Calculated properties

In2NP (P3m1), biaxially strained by -1.5% in the (0001) plane by SevenNet-0+D3(BJ) (machine-learned potential) => lowest zone-center optical phonon frequency (negative if imaginary) 15.58 cm^-1
Cs2Rb4OTe2 (C2/m) by r2SCAN+D3(BJ)-ATM => highest zone-center phonon frequency of the computed cell 259.2 cm^-1, ΔE_mix vs. P-3m1 Cs6OTe2 and P-3m1 Rb6OTe2 5.680 meV/atom
CaSiF6 (Fm-3m) by LDA => bulk elastic modulus 78 GPa
SrWO4 (Cmc21) by PBEsol => theoretical density 6.907 g/cm3, average nearest-neighbour interatomic distance 1.974 Å, lattice parameter a 3.879 Å, lattice constant b 14.60 Å, length of lattice vector c 5.697 Å, minimum nearest-neighbour distance for W 1.804 Å [measured: SrWO4 (scheelite, I41/a): density = 6.35 g/cm³ (calculated from X-ray cell)]
Ni2Cu2Ti (I4/mmm), at the lattice parameters of TiCu2Al2 by MACE-MPA-0 (machine-learned potential) => lowest zone-center optical phonon frequency (negative if imaginary) 104.3 cm^-1
RbO4Cl (I-42m) by r²SCAN => formation energy from the elements -0.72 eV atom⁻¹ [measured: RbO4Cl (orthorhombic, Pnma): formation enthalpy = -434.6 kJ/mol, or -0.7507 eV/atom (298 K)]
Cd2Zn4SeS5 (P1), +2% uniaxial strain along [001] by PBEsol => strain energy 2.016 meV/atom, σ_uniaxial (tensile > 0) 1.530 GPa
PbGe7 (R3) by PET-OMat-S (machine-learned potential) => Voigt–Reuss–Hill shear modulus 29.48 GPa, isotropic Young's modulus in the Voigt–Reuss–Hill (VRH) scheme 72.68 GPa, elastic constant C11 83.77 GPa, elastic constant C12 28.35 GPa, elastic constant C13 23.10 GPa, elastic constant C33 91.31 GPa